crystal & case & method & remark & quadrupole coupling C_Q of ¹⁷O [MHz] & field-gradient asymmetry η \\
\hline
low-density amorphous InGaZnO4 (5.53 g/cm³) & O atom (bonded to 3 In; 3.23 Å from the defect) at an O vacancy (charge 0; the missing O was bonded to 2 In and 2 Zn; nearest metals In at 1.6 Å, In at 1.9 Å, Zn at 2.4 Å, Zn at 3.1 Å and Ga at 3.6 Å) & r2SCAN & such values missed their lab check; a learned potential made the glass & 4.06 & 0.13 \\